Simulation summary

Crystal & Symmetry & Functional & Result \\
\hline
Nb4SnB2As & P-6m2 & r2SCAN & 2p-projected electron count per B site in the occupied bands 2.4; occupied B 2p band centre relative to E_F -3.04 eV; 4s-projected electron count per As site in the occupied bands 1.5; occupied As 4s band centre relative to E_F -11.72 eV; 4p-projected electron count per As site in the occupied bands 3.5; occupied As 4p band centre relative to E_F -3.74 eV \\
Rh₄CuAl₃ & R-3m & r2SCAN & 4d-projected electron count per Rh site in the occupied bands 8.5; occupied Rh 4d band centre relative to E_F -2.77 eV; 3d-projected electron count per Cu site in the occupied bands 9.7; occupied Cu 3d band centre relative to E_F -2.41 eV; 3p-projected electron count per Al site in the occupied bands 2.0; occupied Al 3p band centre relative to E_F -4.09 eV \\
Sc₂PdGa₃ & Fmmm & r2SCAN & 4p-projected electron count per Ga site in the occupied bands 2.4; occupied Ga 4p band centre relative to E_F -3.16 eV \\
BaNi2S3 & Cmcm & r2SCAN & 5p-projected electron count per Ba site in the occupied bands 6.0; occupied Ba 5p band center relative to the valence band maximum -13.08 eV; 3d-projected electron count per Ni site in the occupied bands 8.6; occupied Ni 3d band center relative to the valence band maximum -2.56 eV; 3p-projected electron count per S site in the occupied bands 4.9; occupied S 3p band center relative to the valence band maximum -3.52 eV \\